Q: What does r²SCAN+rVV10 give for La<sub>6</sub>SnAs<sub>2</sub>Se<sub>3</sub> (space group C2/m)?
A: The wavelength of the dip in R(λ) is 610 nm and the dip reflectivity R<sub>dip</sub> is 24 %.

Q: What does r2SCAN give for ScPdAgGa (space group F-43m)?
A: The wavelength of the dip in R(λ) is 480 nm and the dip reflectivity R<sub>dip</sub> is 33 %.

Task: estimate the r²SCAN+rVV10 result for Au<sub>2</sub>SnTe<sub>3</sub> (space group Imm2).
Answer: wavelength of the dip in R(λ) 650 nm and dip reflectivity R<sub>dip</sub> 34 %

Task: estimate the r2SCAN result for ZrTi<sub>2</sub>PdN (space group P4/mmm).
Answer: wavelength of the dip in R(λ) 590 nm and dip reflectivity R<sub>dip</sub> 46 %

Q: What does r2SCAN give for Ba<sub>2</sub>Au<sub>6</sub>GaSi<sub>2</sub> (space group R-3m)?
A: The wavelength of the dip in R(λ) is 400 nm and the dip reflectivity R<sub>dip</sub> is 35 %.

Q: What does r2SCAN give for Ti<sub>3</sub>S<sub>4</sub> (space group P6<sub>3</sub>/m)?
A: The wavelength of the dip in R(λ) is 550 nm and the dip reflectivity R<sub>dip</sub> is 33 %.

Task: estimate the r2SCAN result for Y<sub>5</sub>Pd<sub>2</sub>Te (space group I4/mcm).
Answer: wavelength of the dip in R(λ) 420 nm and dip reflectivity R<sub>dip</sub> 31 %

Task: estimate the r2SCAN result for Ni2Zn5 (space group P4/mbm).
Answer: wavelength of the dip in R(λ) 660 nm and dip reflectivity R<sub>dip</sub> 41 %

Task: estimate the r2SCAN result for FePt (space group I4<sub>1</sub>/amd).
Answer: wavelength of the dip in R(λ) 500 nm and dip reflectivity R<sub>dip</sub> 54 %

Q: What does r2SCAN give for Sr<sub>2</sub>Ag<sub>3</sub>InGa<sub>4</sub> (space group P-4m2)?
A: The wavelength of the dip in R(λ) is 410 nm and the dip reflectivity R<sub>dip</sub> is 45 %.

Task: estimate the r2SCAN result for Sc<sub>3</sub>TaRh<sub>12</sub> (space group P4/mmm).
Answer: wavelength of the dip in R(λ) 430 nm and dip reflectivity R<sub>dip</sub> 51 %

Q: What does r2SCAN give for Hf2Zn3Al (space group Fmmm)?
A: The wavelength of the dip in R(λ) is 400 nm and the dip reflectivity R<sub>dip</sub> is 42 %.